Calculated properties

Crystal  Symmetry  Theory  Remark  Result
Hf3Si3N8  R-3m  PBEsol  -  density of electronic states g(E) within roughly 0.4 eV on either side of the Fermi level 0.055 states/eV per atom
Sc5NiN6 (scandium nickel nitride)  P-3m1  AM05  doubtful  density of electronic states g(E) within roughly 0.4 eV on either side of the Fermi level 0.272 states/eV per atom; spin polarization near the Fermi level 64.07 %